{"formula": "NiMgN", "sg": "No. 123", "xc": "DFT (PBEsol)", "density of states within about 0.2 eV of the Fermi level [states/eV per atom]": 0.602, "mean Fermi velocity [10⁵ m/s]": 3.597, "spin polarisation near the Fermi level [%]": -4.06, "shear modulus (Hill average) [GPa]": 72.75, "Young's modulus (Hill average) [GPa]": 185.6, "elastic constant C11 [GPa]": 183.5}